{"formula": "Ce3B2N4", "sg": "Immm", "xc": "r2SCAN", "N_5d(EF) of Ce in states/(eV·Ce atom)": 0.17, "N_4f(EF) of Ce in states/(eV·Ce atom)": 1.55, "N_2p(EF) of B in states/(eV·B atom)": 0.14, "N_2p(EF) of N in states/(eV·N atom)": 0.038}
{"formula": "LiSc2Ir", "sg": "Fm-3m", "xc": "r2SCAN", "N_3d(EF) of Sc in states/(eV·Sc atom)": 0.74, "N_5d(EF) of Ir in states/(eV·Ir atom)": 0.11}
{"formula": "Ga2Zn5Ag", "sg": "I4/mmm", "xc": "r2SCAN", "N_4d(EF) of Ag in states/(eV·Ag atom)": 0.048, "N_3d(EF) of Zn in states/(eV·Zn atom)": 0.008, "N_4s(EF) of Ga in states/(eV·Ga atom)": 0.099, "N_4p(EF) of Ga in states/(eV·Ga atom)": 0.35}
{"formula": "ordered Sr0.5Ca0.5AuGe", "sg": "P-3m1", "xc": "r2SCAN", "N_4d(EF) of Sr in states/(eV·Sr atom)": 0.21, "N_3d(EF) of Ca in states/(eV·Ca atom)": 0.19, "N_5d(EF) of Au in states/(eV·Au atom)": 0.10, "N_4s(EF) of Ge in states/(eV·Ge atom)": 0.019, "N_4p(EF) of Ge in states/(eV·Ge atom)": 0.58}